Calculated properties

formula & system & functional & remark & C_Q (e²qQ/h) of ¹⁷O [MHz] \\
\hline
amorphous phase of InGaZnO$_{4}$ (3 K/ps quench) & O atom (bonded to 2 Ga and 1 Zn at 1.84 to 1.94 Å), pristine structure from quench run 2 & LAK on r2SCAN geometries & such values missed their lab check; a learned potential made the glass; the sign means little, as η is near 1 & -4.41 \\